HSE gives a RhAsTe(001) slab in P2$_{1}$3, #198 (film thickness 15.4 Å) a calculated smallest direct gap of 0.767 eV.
HSE gives a Cd$_{2}$BaCs$_{2}$Te$_{4}$(010) slab in C2/m, #12 (film thickness 9.4 Å) a calculated smallest direct gap of 1.782 eV.